First-principles data

At the r2SCAN level, Hf5Mn4In [P4/mmm] shows a formation enthalpy of -0.1 eV per atom.
At the HSE06 level, Li2BaPaF8 [I-4] shows a theoretical Eg of 3.4 eV.
According to r2SCAN, CuRhScSn [F-43m] has a lightness (L*) of 71, an a* coordinate in CIELAB color space of 8, a b* of 1 and a CIELAB chroma of 8.
At the r2SCAN level, Ag4Zn5 [I4/mmm] shows a formation enthalpy of 0.0 eV per atom.